DFT results

Hf4ZrAg5 (P4/mmm); DFT-HSE06; formation energy from the elements: 0.14 eV atom⁻¹
MnOBr (Pmmn); DFT (LDA) (remark: doubtful: it includes the strain energy of another functional's geometry); formation energy from the elements: -1.33 eV atom⁻¹
AlCuPt (Imma, #74); DFT-r2SCAN; formation energy from the elements: -0.48 eV atom⁻¹
TaBaSbO6 (P312, #149); MS2; formation energy from the elements: -2.47 eV atom⁻¹
In2Pb2O5 (Immm, #71); TPSS (remark: doubtful: it includes the strain energy of another functional's geometry); formation energy from the elements: -0.92 eV atom⁻¹
MoSnNb2Se8 (Pmm2, #25); PET-OMat-S (machine-learned potential) (remark: doubtful: it includes the strain energy of another functional's geometry); formation energy from the elements: -0.52 eV atom⁻¹
CrNa3O4 (I-42m, #121); DFT (LDA) (remark: doubtful: it includes the strain energy of another functional's geometry); formation energy from the elements: -2.08 eV atom⁻¹
YBa2SrTe4 (P2/m, #10); AM05 (remark: doubtful: it includes the strain energy of another functional's geometry); formation energy from the elements: -1.62 eV atom⁻¹
Ge5Si4C3 (Pm, #6); DFT-HSE06 (remark: doubtful: it includes the strain energy of another functional's geometry); formation energy from the elements: 0.43 eV atom⁻¹
L12-ordered Cu3Ag; RPA@r²SCAN; formation energy from the elements: 0.07 eV atom⁻¹
SnIr7 (Fm-3m, #225); SevenNet-0 (machine-learned potential); formation energy from the elements: 0.02 eV atom⁻¹
Ga2HgHf (P4/mmm, #123); DFT-HSE06; formation energy from the elements: -0.28 eV atom⁻¹